[CCSD(T)//ωB97X-D3(BJ)] gaseous Ta(NtBu)H3, name: (tert-butylimido)trihydridotantalum (remark: not checked against measurements): vertical ionization energy = 9.83 eV, adiabatic ionization energy (the cation is rearranged) = 8.28 eV, vertical electron affinity = 0.44 eV, adiabatic electron affinity = 0.76 eV, anion vertical detachment energy = 1.03 eV
[ωB97M-V//ωB97X-D3(BJ)] gas-phase dissociative electron attachment e⁻ + C5Me5H → C5Me5⁻ + H, parent molecule: pentamethylcyclopentadiene (remark: not checked against measurements): thermochemical threshold energy at 0 K = 2.02 eV
[one-shot HSE06 on r2SCAN+rVV10 orbitals and geometries] T-phase (P42/nmc) HfO2 (100) film with 16 layers of metal ions and vacuum on both sides, indexed on a 3.6 × 3.6 × 5.2 Å cell, bare (remark: not checked against measurements; the k-mesh can miss a band edge): electron affinity (from the bulk band edge, mean of both faces) = 0.56 eV
[transition-state theory on optB88-vdW//r2SCAN+rVV10] Ru(0001) (clean surface), RuO4 adsorbed on a full inhibitor layer of C6H6 (bound by C6H6 → C6H6*; 2.5 per nm²), less one molecule per cell,, 1.57 nm² cell (remark: not checked against measurements; with estimated vibrations): Arrhenius activation energy of molecular desorption (250 °C) = 4.35 eV, log10 of the rate constant of molecular desorption in s⁻¹ (150 °C) = -34.1, log10 of the rate constant of molecular desorption in s⁻¹ (250 °C) = -24.2, log10 of the rate constant of molecular desorption in s⁻¹ (350 °C) = -17.5
[r2SCAN+rVV10 on rescaled PBEsol geometries] Cu (Fm-3m), step edge parallel to [011] between (100) terraces, unreconstructed, one layer high, from the vicinal (3 -1 1) surface with terraces 3.8 Å wide (remark: this method missed its lab check): step formation energy per period = 200 meV, step formation energy per length = 79.3 meV/Å
[r²SCAN] a-InGaZnO4 obtained at a quenching rate of 3 K ps⁻¹, O atom (bonded to 1 Ga and 3 Zn; 3.93 Å from the defect) at interstitial H (charge +1; as a hydroxyl; nearest metals Zn at 2.4 Å, In at 2.6 Å, In at 2.7 Å, Zn at 2.9 Å and Zn at 3.0 Å) (remark: such values missed their lab check; a learned potential made the glass): quadrupole coupling C_Q of ¹⁷O = 1.83 MHz, field-gradient asymmetry η = 0.65
[r2SCAN+rVV10] unsupported 2-cation-layer (001) slab cleaved from ferroelectric o-Hf0.5Zr0.5O2 (Pca21), polar axis c, Hf and Zr in alternate planes, with 2 H2O taken up on each face per 26 Å² cell (remark: not checked against measurements; it may have no barrier to the lower form; only metastable): change from the bulk in the spacing between cation layers 1 and 2 (counted from the polarization's positive face) = 2.9 %
[r2SCAN+rVV10] one Ru atom on free-standing monolayer GaS with one S vacancy in the upper face, where it lands from above: Bader charge of Ru = -0.04 e, Hirshfeld moment of Ru = 1.85 μB, net spin moment = 2 μB, shortest Ru-Ga distance = 2.42 Å
[RPBE on r2SCAN+rVV10 geometries] short-circuited Al(001)/PbZr0.5Ti0.5O3(001)/Al(001) capacitor with a tetragonal P4mm film, 17 cation planes thick, ending in PbO, ordered alloy, fcc Al strained to fit the film, abrupt single-domain model (remark: the same calculation in HSE06 missed its lab check; an electrode reconstructed): electron barrier (interface that the polarization points away from) = 1.02 eV, electron barrier (interface that the polarization points toward) = 0.32 eV, hole barrier (interface that the polarization points away from) = 1.48 eV, hole barrier (interface that the polarization points toward) = 2.18 eV
[r2SCAN+rVV10] initially bare AlN(10-10), after adsorbing 3.2 HBr per nm², removal of one surface atom as NH3(g), 0.93 nm² cell (remark: not checked against measurements; an upper bound): removal energy (at the easiest site found, with any ligands taken from the surface) = 6.00 eV
[r2SCAN + Landauer transport] bcc Mo(110) / D022 Al3Ta(112) junction, listed from the bottom up, matched at 12:3 surface cells, strained by up to 1%, close-packed rows parallel (remark: this method missed its lab check on sharp joins of pure metals; an idealized interface; sensitive to the cell, as the crystal has few channels): specific resistance = 7.16 fΩ m², mean electron reflection probability (incident from the lower Mo) = 92.5 %, mean electron reflection probability (incident from the upper Al3Ta) = 33.8 %, Landauer conductance per area = 0.08812 ×10¹⁵ S/m²
[RPBE-D3//r2SCAN+rVV10] SiH3Me adsorbed on hydroxylated α-Al2O3(0001), with 15.3 bridging OH per nm², coverage 0.73 per nm², intact (remark: not checked against measurements): adsorption energy (negative if bound) = -0.42 eV
[r2SCAN+rVV10] clean Si(001)-(2×1) with one C atom in the nearest equivalent top-layer site not bonded to the reaction site, reaction BH3(g) → BH2* + H* (dissociative adsorption) at the two atoms of one dimer (bare Si and bare Si), 2.36 nm² cell: B-Si distance at the transition state (a bond that the reaction forms) = 1.97 Å, H-Si distance at the transition state (a bond that the reaction forms) = 1.53 Å, B-H distance at the transition state (a bond that the reaction breaks) = 1.91 Å, lower bound on the transition state's imaginary frequency = 290 cm-1
[optB88-vdW//rev-vdW-DF2] CH3 adsorbed on the (110) facet of Al3Ta with Al as the terminating layer (remark: the same calculation in rev-vdW-DF2 missed its lab check on binding energies): harmonic free energy of adsorption at 10 Pa (200 °C) = -1.00 eV, harmonic free energy of adsorption at 10 Pa (300 °C) = -0.78 eV, harmonic free energy of adsorption at 10 Pa (400 °C) = -0.57 eV
[ωB97M-V//ωB97X-D3(BJ)] the gas-phase dissociative electron attachment e⁻ + ScI2(OH) → ScI2⁻ + OH (remark: not checked against measurements; unsure, as CCSD(T) disagrees; spin-contaminated): thermochemical threshold energy at 0 K = 3.60 eV
[PBEsol] polar o-ZrO2 with 6.25% of the cations replaced by Sr and 3.12% of the O sites left vacant as compensation, (001) film at +2% biaxial strain, one quasi-random Zr30Sr2O62 cell, single domain, axis 1 the long one and 3 along the polarization as counted from fluorite (remark: not checked against measurements): piezoelectric constant d33,f of a clamped film (along its normal) = -6.69 pm/V
[B3LYP-D4/C-PCM] cleavage of the Si–Si bond in the Si cluster model Si(SiH3)2F-SiH3 by aqueous HF2⁻, 3 further explicit waters, etchant at 1 mol/L, associative path (remark: this method missed its lab check; B3LYP-D4 and ωB97M-V disagree, so the saddle may be misplaced): Gibbs energy rise at 25 °C (between the two points that set ωB97M-V's barrier) = 106.6 kJ/mol
[LAK + Landauer transport] Σ3 (112)[1-10] symmetric tilt grain boundary of CsCl-structured RuAl with substitutional Ta on Al sites, 4.59 solute atoms per nm² (remark: the same calculation in r2SCAN missed its lab check on pure metals' clean boundaries; may not be converged): specific resistance added to the clean boundary's = 0.225 fΩ m², specific resistance = 0.922 fΩ m², mean electron reflection probability = 55.7 %, Landauer conductance per area = 0.6041 ×10¹⁵ S/m²
[harmonic transition-state theory on rev-vdW-DF2] the reaction CH3CH2CH* → CH3CH2C* + H* on Ni/Si-terminated NiSi(111) (remark: this method missed its lab check on barriers): log10 of the forward rate constant in s⁻¹ (200 °C) = 2.6, log10 of the forward rate constant in s⁻¹ (300 °C) = 4.5, log10 of the forward rate constant in s⁻¹ (400 °C) = 5.9, log10 of the backward rate constant in s⁻¹ (300 °C, per site at unit coverages) = 3.6
[B2GP-PLYP-D3(BJ)//ωB97X-D3(BJ)] gaseous RhMe, name: methylrhodium (remark: not checked against measurements; a ground state's spin is unsure; spin-contaminated): vertical ionization energy = 8.10 eV, adiabatic ionization energy = 8.00 eV, vertical electron affinity = 0.64 eV, adiabatic electron affinity = 0.67 eV
[ωB97X-D3(BJ)] the reactant complex of the gas-phase reaction HfCl4 + Si(O)(OSiH3)2 → Hf(OSiCl(OSiH3)2)Cl3, singlet; second reactant: a molecular model of a silanone, which is an Si=O; surface modeled: silica: Hf-Cl distance (bond that the reaction breaks) = 2.63 Å, Hf-Cl Mayer bond order (bond that the reaction breaks) = 0.49, Hf-O distance (bond that the reaction forms) = 4.46 Å, Hf-O Mayer bond order (bond that the reaction forms) = 0.00, Si-Cl distance (bond that the reaction forms) = 2.19 Å, Si-Cl Mayer bond order (bond that the reaction forms) = 0.78
[binary-encounter-Bethe (BEB) theory on Hartree-Fock orbitals with an ωB97M-V threshold] gaseous Ga(EtCp), name: (ethylcyclopentadienyl)gallium (remark: not checked against measurements): total electron-impact ionization cross section at 70 eV = 19.3 Å², total electron-impact ionization cross section at 100 eV = 18.6 Å², total electron-impact ionization cross section at 200 eV = 14.8 Å², total electron-impact ionization cross section at 500 eV = 8.79 Å², total electron-impact ionization cross section at 1000 eV = 5.40 Å²
[PBEsol ΔSCF on r2SCAN+rVV10 geometries] clean Si-Co-Si trilayer-terminated CoSi2(111), surface Si atom (bonded to 3 Co and 3 Si, and to Cl of the adsorbate; 0.1 Å below the adsorbate-free surface's top heavy atom) beside adsorbed atomic Cl, coverage 0.91 per nm² (remark: its lab check passed, but had no case like this): core-level Si 2p3/2 binding energy (from the Fermi level, calibrated to one measured line) = 99.67 eV, core-level Si 2p3/2 binding-energy shift (relative to the substrate's own line) = 0.10 eV
[PBE0-D3(BJ)/SMD//B3LYP-D4] aqueous cleavage of the Si-O bond of Si(OH)-O at a corner of the cage Si4O6, whose other corners bear H (a cluster model of SiO2) by OH⁻, 3 further explicit waters, etchant at 1 mol/L, associative path (remark: this method missed its lab check): Gibbs energy barrier at 25 °C (largest rise from the reactants or any minimum reached first) = 64.5 kJ/mol, log10 of the Eyring rate per bond in s⁻¹ (25 °C, 1 mol/L of etchant) = 1.5